Calculated properties

- zinc-blende BAs, T = 300 K, BTE-RTA: r²SCAN + Boltzmann transport (3- and 4-phonon and isotope scattering) phonon MFP at 10% thermal conductivity accumulation 480 nm, phonon MFP at 50% thermal conductivity accumulation 880 nm, phonon MFP at 90% thermal conductivity accumulation 1500 nm
- cubic GaSb, T = 300 K, BTE-RTA: PBEsol (partly with r²SCAN force constants) + Boltzmann transport (3- and 4-phonon and isotope scattering) (remark: the host's gap nearly or wholly closes in this functional) phonon MFP at 10% thermal conductivity accumulation 30 nm, phonon MFP at 50% thermal conductivity accumulation 430 nm, phonon MFP at 90% thermal conductivity accumulation 2900 nm
- diamond-cubic Ge (Fd-3m), 300 K, relaxation-time approximation: r²SCAN + Boltzmann transport (3- and 4-phonon and isotope scattering) phonon MFP at 10% thermal conductivity accumulation 28 nm, phonon MFP at 50% thermal conductivity accumulation 310 nm, phonon MFP at 90% thermal conductivity accumulation 8700 nm
- monoclinic HfO2 (P21/c), 300 K, relaxation-time approximation: r²SCAN + Boltzmann transport (3- and 4-phonon and isotope scattering) (remark: the host's anharmonic force constants fit less well than usual) phonon MFP at 10% thermal conductivity accumulation 3.2 nm, phonon MFP at 50% thermal conductivity accumulation 40 nm, phonon MFP at 90% thermal conductivity accumulation 340 nm
- rutile GeO₂ (P4₂/mnm, tetragonal), T = 300 K, BTE-RTA: PBEsol (partly with r²SCAN force constants) + Boltzmann transport (3- and 4-phonon and isotope scattering) phonon MFP at 10% thermal conductivity accumulation 8.9 nm, phonon MFP at 50% thermal conductivity accumulation 58 nm, phonon MFP at 90% thermal conductivity accumulation 850 nm
- beta-Ga2O3 (C2/m), 300 K, relaxation-time approximation: PBEsol (partly with r²SCAN force constants) + Boltzmann transport (3- and 4-phonon and isotope scattering) phonon MFP at 10% thermal conductivity accumulation 5.4 nm, phonon MFP at 50% thermal conductivity accumulation 67 nm, phonon MFP at 90% thermal conductivity accumulation 820 nm
- zinc-blende AlAs, T = 300 K, BTE-RTA: PBEsol (partly with r²SCAN force constants) + Boltzmann transport (3- and 4-phonon and isotope scattering) phonon MFP at 10% thermal conductivity accumulation 51 nm, phonon MFP at 50% thermal conductivity accumulation 300 nm, phonon MFP at 90% thermal conductivity accumulation 2500 nm
- zinc-blende GaP (F-43m, cubic), T = 300 K, BTE-RTA: PBEsol (partly with r²SCAN force constants) + Boltzmann transport (3- and 4-phonon and isotope scattering) phonon MFP at 10% thermal conductivity accumulation 58 nm, phonon MFP at 50% thermal conductivity accumulation 720 nm, phonon MFP at 90% thermal conductivity accumulation 3400 nm
- zinc-blende SiC, T = 300 K, BTE-RTA: HSE06 (partly with r²SCAN force constants) + Boltzmann transport (3- and 4-phonon and isotope scattering) phonon MFP at 10% thermal conductivity accumulation 79 nm, phonon MFP at 50% thermal conductivity accumulation 580 nm, phonon MFP at 90% thermal conductivity accumulation 15000 nm
- zinc-blende InAs, T = 300 K, BTE-RTA: r²SCAN + Boltzmann transport (3- and 4-phonon and isotope scattering) (remark: the host's gap nearly or wholly closes in this functional) phonon MFP at 10% thermal conductivity accumulation 26 nm, phonon MFP at 50% thermal conductivity accumulation 370 nm, phonon MFP at 90% thermal conductivity accumulation 2400 nm
- ZB GaAs, T = 300 K, BTE-RTA: r²SCAN + Boltzmann transport (3- and 4-phonon and isotope scattering) phonon MFP at 10% thermal conductivity accumulation 25 nm, phonon MFP at 50% thermal conductivity accumulation 180 nm, phonon MFP at 90% thermal conductivity accumulation 1800 nm